| formula | case | theory | electronic density of states near the Fermi level (within about 0.2 eV) [states/eV per atom] |
|---|---|---|---|
| C54-titanium disilicide | (001) face, thickness t = 8.6 Å | LDA | 0.769 |